Calculated properties

Crystal; Symmetry; Theory; Remark; Harmonic average of the effective mass of holes over crystal directions [m_0]; Largest local magnetic moment (spin contribution) [μB]
F3 In1 Mn1; Ama2, No. 40; r2SCAN+rVV10; "not the ground state; doubtful: it relaxed to a cell whose proportions differ from the given one's by over 8%"; 1.234; 4.260